{"formula": "rhombohedral LaAlO3", "sg": "R-3c", "case": "interstitial N, with the pure elements as reservoirs", "xc": "r2SCAN with HSE06 band edges", "remark": "a lower state may be missing; not checked against measurements", "ΔHf (EF = E_VBM + Eg/2) [eV]": 5.84, "energetically most favorable charge state, Fermi level halfway between VBM and CBM [e]": -1}
{"formula": "heavily cadmium-doped 4H-SiC (P6_3mc) with 1.56% carbon-site substitution (7.6×10²⁰ cm⁻³)", "case": "dopants: neutral and periodic, site: hexagonal, neighbors: 4 Si, lattice: undoped r2SCAN, site symmetry: 3m, SOC: off", "xc": "HSE06 on r2SCAN geometries", "remark": "not checked against measurements", "calculated mean energy of the third-lowest minority-spin impurity band in the gap (above the valence band edge) [eV]": 3.10, "calculated bottom of the third-lowest minority-spin impurity band in the gap (above the valence band edge) [eV]": 3.07, "calculated top of the third-lowest minority-spin impurity band in the gap (above the valence band edge) [eV]": 3.19, "filling of the third-lowest minority-spin impurity band in the gap [%]": 0.0, "share on Cd of the third-lowest minority-spin impurity band in the gap [%]": 28, "share on Cd's neighbors of the third-lowest minority-spin impurity band in the gap [%]": 29}
{"formula": "decomposition of adsorbed SiFI3 to adsorbed SiI3 and adsorbed F on the silicon-terminated (10-11) face of hexagonal MoSi2", "xc": "rev-vdW-DF2", "remark": "this method missed its lab check", "activation energy (Ea) relative to the adsorbed reactant state [eV]": 0.99, "apparent activation barrier, referenced to the gas-phase reactant [eV]": 0.30}
{"formula": "SiF(CH3)3···Al(CH3)2F product complex formed by gas-phase ligand exchange between SiF2(CH3)2 and Al(CH3)3", "case": "multiplicity = 1", "xc": "ωB97X-D3(BJ)", "r(Si–F) of the scissile bond [angstrom]": 3.16, "MBO(Si–F) for the bond broken during the reaction": 0.03, "r(Al–C) of the scissile bond [angstrom]": 3.89, "MBO(Al–C) for the bond broken during the reaction": 0.00, "d(Si–C) for the bond formed by the reaction [angstrom]": 1.85, "Si-C MBO (bond formed on reaction)": 1.19}
{"formula": "α-AlF3(01-12) at its fivefold-coordinated site", "case": "ligand transfer F* + AlCl(CH3)2 → Cl* + AlF(CH3)2, which hands Cl to a top Al atom (originally bonded to 5 F; already with 2 Cl in place of as many F), in-plane supercell area: 1.92 nm2", "xc": "ωB97M-V//r2SCAN+rVV10", "remark": "not checked against measurements; other bonds change too", "reaction energy from the separated reactants to the adsorbed products, before desorption [eV]": -0.99}
{"formula": "bare (010) β-Ga2O3", "case": "surface Ga atom (bonded to 4 O; 0.3 Å below the adsorbate-free surface's top heavy atom) beside intact adsorbed hexafluoroacetylacetone (enol), adsorption density 0.73 nm⁻²", "xc": "HSE06 ΔSCF on r2SCAN+rVV10 geometries", "remark": "its lab check passed, but had no case like this; the surface is metastable, as it has a lower form; its calibration, in a metal, may not carry over; at best metastable, as a reacted form is lower; a bond of the surface opens", "binding energy Eb of the gallium 2p3/2 level with respect to the vacuum level of the surface without adsorbates (calibrated to one measured line) [eV]": 1123.67}
{"formula": "InN(000-1) surface with hydrogen adatoms", "case": "reaction SiH2(g) + H* → SiH3* (insertion in a surface bond) at a surface N atom, H coverage of 3/4 monolayer, surface supercell of 1.30 nm²", "xc": "r2SCAN+rVV10", "q_Bader of the reacting N atom at the TS [e]": -1.60, "q_Bader of the reacting H atom at the TS [e]": -0.04, "q_Bader of the reacting Si atom at the TS [e]": 1.88}
{"formula": "an adlayer of ZrCp on Al-terminated D023-ZrAl3(110)", "case": "2.45 nm² cell", "xc": "RPBE//rev-vdW-DF2", "remark": "not checked against measurements", "adsorbate formation energy averaged over the layer, 3.7 nm⁻², with chemical potentials set by Zr(s), CH4(g) and H2(g) [eV]": 5.30, "adsorbate formation energy averaged over the layer, 4.1 nm⁻², with chemical potentials set by Zr(s), CH4(g) and H2(g) [eV]": 5.59}
{"formula": "(2×2) adatom and rest-atom reconstruction of bare Si(111)", "case": "surface Si atom (bonded to 2 Si, and to C of the adsorbate; 0.3 Å above the adsorbate-free surface's top heavy atom) beside intact adsorbed pyridine, adsorption density 0.65 nm⁻²", "xc": "r2SCAN ΔSCF on r2SCAN+rVV10 geometries", "remark": "the real surface's full reconstruction is left out", "binding energy Eb of the silicon 2p3/2 level with respect to the vacuum level of the surface without adsorbates (calibrated to one measured line) [eV]": 104.37, "silicon 2p3/2 core-electron binding energy shift (ΔCEBE) from the same level in the substrate [eV]": 0.29, "initial-state Si 2p3/2 chemical shift referenced to the substrate signal [eV]": 0.43, "final-state term of ΔEB(Si 2p3/2) relative to the substrate peak [eV]": -0.14}
{"formula": "Au at the Mo(110)/TiN(001) coincidence interface", "case": "interfacial solute density of one atom per 0.84 nm², 12:10 surface cells in coincidence at 26.2°, TiN side strained by -1.9% and -4.1%", "xc": "RPBE", "remark": "the same calculation in r2SCAN missed its lab check; an idealized interface, with no sites tried inside the TiN; the fracture surfaces are metastable", "Rice-Wang change in work of separation per solute atom, solute on the TiN fracture surface (negative if embrittling) [eV]": 0.30}
{"formula": "elementary step Mo(NH2)(HI)I2* → Mo(NH2)I2* + HI* on the Mo/N termination of β-Mo2N(001)", "xc": "rev-vdW-DF2", "remark": "this method missed its lab check; close to its periodic image, so may depend on the cell's size", "activation energy (Ea) relative to the adsorbed reactant state [eV]": 0.31}
{"formula": "anion-site S-doped P21/c monoclinic HfO2 at 6.25% of anion sites", "case": "Hf32O60S4 supercell, cell shape and volume relaxed to zero stress", "xc": "HSE06", "remark": "not checked against measurements", "mean optical dielectric constant": 4.67}
{"formula": "AlH(CH3) adsorbed on Al-terminated γ-TiAl(110) precovered with 17.5 F per nm²", "case": "1.37 nm² cell", "xc": "r2SCAN+rVV10//rev-vdW-DF2", "remark": "the same calculation in rev-vdW-DF2 missed its lab check on clean surfaces; the surface itself rearranges; the layer rearranges into a lower form than its reference; the search may have missed a lower arrangement of the layer; may include a further rebuilding of the surface; the slab's lower magnetic state isn't used; it binds differently on the clean surface", "change in adsorption energy relative to the clean surface (positive = weaker binding) [eV]": 0.55}
{"formula": "m-HfO2(001), clean surface", "case": "etch step *HfF2 + HF(g) → *HfF2-F + H (on 1 O), where F is shared with Hf (HF splitting its H-F bond; once the site has reacted with 2 HF), in-plane supercell area: 1.06 nm2", "xc": "r2SCAN+rVV10", "remark": "not checked against measurements; a barrierless path may exist; a higher saddle may lie on the way; a lower path may exist; the product is barely a minimum; the saddle covers only a later part of the step; the saddle covers only part of the step; the saddle may be that of another motion; the surface is metastable, as it has a lower form", "activation barrier in the reverse direction [eV]": 0.00}
{"formula": "cubic BN (F-43m) with S on 6.25% of the N sites (5.3×10²¹ cm⁻³)", "case": "periodic array of neutral dopants, at the undoped r2SCAN lattice, no spin-orbit coupling", "xc": "r²SCAN", "remark": "not checked against measurements", "doping-induced valence band edge shift (aligned at the host cores) [eV]": 0.051, "spectral weight retained by the valence band edge [%]": 95, "percentage contribution of sulfur to the valence band maximum (VBM) [%]": 8.5, "change in CBM energy due to doping, with the host atom cores as reference [eV]": -0.418, "CBM spectral weight [%]": 98, "projection of the CBM state onto S [%]": 12}
{"formula": "amorphous In-Zn oxide (In:Zn = 2:1)", "case": "In atom (bonded to 6 O at 2.09 to 2.37 Å), defect-free, quenched sample 3", "xc": "r2SCAN with semicore states", "remark": "such values missed their lab check, which had only other elements; a learned potential made the glass", "¹¹⁵In quadrupolar coupling constant C_Q [MHz]": -239}
{"formula": "zinc-blende SiGe", "sg": "F-43m", "case": "P on Ge's site next to Sb on Si's site, an ordered alloy, charge +1, spin 1/2, about C3v symmetry, nucleus: Si with 4 Ge at 2.40 Å, 5.83 Å from the atom with the most spin, mean of 3 alike", "xc": "PBEsol on HSE06 geometries", "remark": "the isotropic part lacks core polarization", "isotropic hyperfine interaction with the ²⁹Si nucleus [MHz]": -26.2, "anisotropic HF interaction constant b for ²⁹Si (defined by A∥ = a + 2b) [MHz]": -1.00}
{"formula": "zinc blende GaAs", "sg": "F-43m", "case": "(Si_As–V_Ga) defect complex, M_tot = 0 μ_B at q = 0, M_tot = 1 μ_B at q = -1", "xc": "r²SCAN", "remark": "it has rearranged away from the named sites; the same atoms are lower as another defect; one charge is never the lowest (negative U); one vibration describes it poorly; from an extrapolated curve; such values missed their lab check", "Huang-Rhys parameter for charge state 0, from the relaxed geometry of charge state -1": 18}
{"formula": "wurtzite GaN", "case": "(Be_Ga–F_i) defect complex, minimum-energy configuration at every charge state", "xc": "HSE06", "remark": "a charge isn't stable at this strain; not checked against measurements", "change in defect formation energy at +2% biaxial strain in the (001) plane for charge state -1, with the Fermi level at the VBM [meV]": 78}
{"formula": "α-cristobalite SiO2(101) with a single-silanol density of 4.9 nm⁻²", "case": "reaction O-H* + BCl3 + NMe3 → O-BCl2* + NMe3·HCl (first ligand exchange), computational cell spanning 1.63 nm^2", "xc": "RPBE//r2SCAN+rVV10", "remark": "r2SCAN+rVV10 missed its lab check on barriers; a higher saddle may lie on the way; other bonds change too", "activation energy Ea measured from the adsorbed state [eV]": 0.59, "relative energy of the TS (separated reactants = 0) [eV]": -0.02, "barrier of the reverse reaction (largest minimum-to-saddle energy rise) [eV]": 1.24, "overall barrier Eb (biggest climb from any state to a downstream state, up to and including desorption) [eV]": 0.59}
{"formula": "step from cyclo[CCHCH(O)CHCH]* and O* (initial state) to cyclo[CCCHCH(O)CH]* and OH* (final state) on the Ir(100) facet", "xc": "harmonic transition-state theory on optB88-vdW//rev-vdW-DF2", "remark": "the same calculation in rev-vdW-DF2 missed its lab check on barriers", "log10 of the forward rate coefficient in s⁻¹ per surface site at 200 °C, for unit coverages of the reactants": 0.9, "log10 of the forward rate coefficient in s⁻¹ per surface site at 300 °C, for unit coverages of the reactants": 3.0, "log10 of the forward rate coefficient in s⁻¹ per surface site at 400 °C, for unit coverages of the reactants": 4.5, "log10(k_rev/s⁻¹) at 300 °C, per site at unit coverages": 2.4}
{"formula": "the aqueous oxidation of the Si-Si bond of Si(OH)-Si at a corner of a ten-atom cage cut from silicon and capped with H, as on a (111) face (a cluster model of silicon) by H2O2 with HCl", "case": "3 further explicit waters, etchant at 1 mol/L, its parts already together, an alternative to the lowest path found, one-step oxidation", "xc": "LC-ωPBE-D3(BJ)/SMD//B3LYP-D4", "remark": "this method missed its lab check", "Gibbs free energy barrier at 25 °C (largest rise from the reactants or any preceding minimum) [kJ/mol]": 162.3}
{"formula": "shorted capacitor with a tetragonal PbTiO3 (001) ferroelectric layer (P4mm) on SrRuO3(001) with SrO termination and under Pt(001)", "case": "17-cation-plane film with TiO2 terminations, cubic-perovskite SrRuO3 and fcc Pt matched to the film in-plane lattice, sharp interfaces, single domain, P pointing toward the bottom interface, planes counted from the top", "xc": "r2SCAN+rVV10", "remark": "not checked against measurements", "Fermi-level density of states of cation layer 13 [per eV per cation]": 0.20, "Fermi-level density of states of cation layer 14 [per eV per cation]": 0.0037, "Fermi-level density of states of cation layer 15 [per eV per cation]": 0.43, "Fermi-level density of states of cation layer 16 [per eV per cation]": 0.0050, "Fermi-level density of states of cation layer 17 [per eV per cation]": 0.31}
{"formula": "ZrO2, o-phase, Pbca, antipolar", "case": "in-plane lattice fixed to the polar phase's (101) plane at -2% biaxial strain, most stable orientation of this phase", "xc": "r2SCAN+rVV10", "remark": "not checked against measurements", "energy relative to the polar orthorhombic Pca2_1 film [meV per formula unit]": -23.2}
{"formula": "amorphous In-Ga-Zn-O (In:Ga:Zn = 2:1:3)", "case": "O atom (bonded to 2 Ga and 1 Zn; 3.45 Å from the defect) at an O vacancy (charge 0; the missing O was bonded to 2 In, 1 Ga and 1 Zn; nearest metals In at 1.7 Å, Zn at 1.9 Å, Ga at 2.1 Å, In at 2.7 Å and Zn at 3.7 Å)", "xc": "r²SCAN", "remark": "such values missed their lab check; a learned potential made the glass", "C_Q(¹⁷O) [MHz]": -3.95, "ηQ": 0.82}
{"formula": "alpha-Al2O3", "sg": "R-3c", "case": "Os on Al's site, charge -2, spin 1/2, about C1 symmetry, nucleus: O with 4 Al at 1.84 to 2.01 Å, 3.2 Å from the atom with the most spin", "xc": "HSE06", "remark": "this charge is never the stable one", "¹⁷O principal hyperfine coupling constant (smallest in magnitude) [MHz]": -6.12, "principal component of A(¹⁷O) with the second-largest magnitude [MHz]": -6.22, "oxygen-17 hyperfine interaction tensor eigenvalue farthest from zero [MHz]": -8.55, "core-polarisation term of the isotropic ¹⁷O HFCC [MHz]": 0.28}
{"formula": "amorphous In-Ga-Zn oxide (In:Ga:Zn = 2:3:1)", "case": "Ga atom (bonded to 4 O at 1.86 to 1.91 Å), defect-free, quenched sample 8", "xc": "LAK on r2SCAN geometries", "remark": "such values missed their lab check; a learned potential made the glass", "⁷¹Ga quadrupolar coupling constant C_Q [MHz]": -11.3}
{"formula": "O interstitial near the amorphous Al2O3/amorphous InGaZn4O7 interface", "case": "within amorphous Al2O3, 0.1 Å off interface 1, attached to 2 O in charge state q = +2, to 2 Al and 3 Zn in charge state q = -2", "xc": "HSE06", "remark": "one site in one model; the defect moves or rebonds away from this site; this method missed its lab check", "17O isotropic hyperfine interaction at the main spin-bearing atom, charge state -1 [MHz]": -32.4}
{"formula": "reaction Co(EtCp)2* → Co(cyclo[C(CHCH3)CHCHCHCH])(EtCp)* + H* on Si-terminated CoSi2(111) precovered with 4.7 I per nm²", "case": "periodic surface cell of 1.49 square nanometres", "xc": "harmonic transition-state theory on RPBE//rev-vdW-DF2", "remark": "includes a transfer of charge that depends on the cell, and is probably overstated; may be too fast, as any rise to the separated fragments isn't counted", "log10 kf(200 °C) in s⁻¹": -0.6, "log10 kf(300 °C) in s⁻¹": 1.8, "log10 kf(400 °C) in s⁻¹": 3.5}
{"formula": "a single Si adatom on monolayer 1T-ZrS2", "xc": "transition-state theory on HSE06//r2SCAN+rVV10 with r2SCAN+rVV10's prefactor", "remark": "the same calculation in r2SCAN+rVV10 missed its lab check on barriers; the program warned about an electronic state; may depend on the cell and k-mesh", "adatom hop rate per path along the easy diffusion direction at 25 °C [s⁻¹]": 790, "adatom hop rate per path along the easy diffusion direction at 100 °C [s⁻¹]": 75000, "adatom hop rate per path along the easy diffusion direction at 250 °C [s⁻¹]": 1.3e+07, "adatom hop rate per path along the easy diffusion direction at 400 °C [s⁻¹]": 2.4e+08}
{"formula": "surface reaction SiFN(CH3)2_ads → SiN(CH3)2_ads + F_ads on C54-type TiSi2(131) terminated by both Si and Ti atoms (axis convention a < b < c)", "xc": "harmonic transition-state theory on rev-vdW-DF2", "remark": "this method missed its lab check on barriers", "log10 kf(200 °C) in s⁻¹": 11.6, "log10 kf(300 °C) in s⁻¹": 11.8, "log10 kf(400 °C) in s⁻¹": 11.9, "log10(k_rev/s⁻¹) at 300 °C, per site at unit coverages": 5.9}
{"formula": "Mn on B's site in free-standing monolayer h-BN", "xc": "rev-vdW-DF2", "ground-state charge for electron chemical potential at midgap [e]": 0.00}